Task: estimate the DFT (PBEsol) result for cubic ScGaBr₆ [Fm3̄m].
Answer: electron effective mass 0.20 m_e

Task: estimate the HSE06 hybrid DFT result for Cs8SeSTe2 [P2/m].
Answer: electron effective mass 0.34 m_e

Task: estimate the SCAN result for hexagonal CrP₂ (chromium diphosphide) [P6̄m2] (remark: doubtful: the gap is so narrow that the bands may be inverted).
Answer: electron effective mass 0.57 m_e

Q: What does r2SCAN meta-GGA give for orthorhombic KNaCu₂S₂ [Pmma] (Cm order with 57% unlike pairs)?
A: The electron effective mass is 0.18 m_e.

Task: estimate the AM05 result for triclinic MgLiCuSnSTe₃ [P1] (remark: doubtful).
Answer: electron effective mass 0.15 m_e

Task: estimate the MGGAC result for monoclinic HfPt₂Se₆ [C2/m] (remark: doubtful).
Answer: electron effective mass 0.70 m_e

Task: estimate the DFT (PBEsol) result for monoclinic CaPb₃Ge₂O₈ [C2].
Answer: electron effective mass 1.26 m_e

Task: estimate the DFT (PBEsol) result for monoclinic Mg₂GeSn₃O₆ [Cm].
Answer: electron effective mass 0.50 m_e

Q: What does rSCAN give for triclinic InAsS₃Se [P1]?
A: The electron effective mass is 0.91 m_e.

Q: What does rSCAN give for rhombohedral Al₆N₅As [R3] (+1% biaxial strain in the (0001) plane, other dimensions held)?
A: The electron effective mass is 0.26 m_e.

Q: What does HSE06 hybrid DFT give for triclinic MnC₁₈N₅H₁₆O₄ [P1̄] (+1.5% uniaxial strain along [001])?
A: The electron effective mass is 2.46 m_e.

Task: estimate the r2SCAN meta-GGA result for scheelite-type CaMoO4 [I41/a] (+6.75% shear strain between [110] and [001]).
Answer: electron effective mass 2.78 m_e

Q: What does MS-B86bl give for Hf2Sn3S10 [P-3m1]?
A: The electron effective mass is 0.56 m_e.

Task: estimate the r2SCAN meta-GGA result for thortveitite-type indium digermanate [C2/m] (+1.5% shear strain between [001] and [010]).
Answer: electron effective mass 0.26 m_e

Q: What does DFT-LDA give for tetragonal MgAg₂SiTe₄ [I4̄2m] (-1.5% uniaxial strain along [110])?
A: The electron effective mass is 0.09 m_e.

Q: What does HLE16 give for trigonal AlPSnS [P3m1]?
A: The electron effective mass is 0.32 m_e.